First-principles data

Within r2SCAN + Landauer transport, the [1-210]-tilt symmetric grain boundary on (10-19) in hcp-Ru (remark: this method missed its lab check; may not be converged) is found to have an area-normalized resistance of 0.715 fΩ m², an electron reflection coefficient R (mean) of 55.1 % and a specific Landauer conductance (per unit area) of 0.7704 ×10¹⁵ S/m².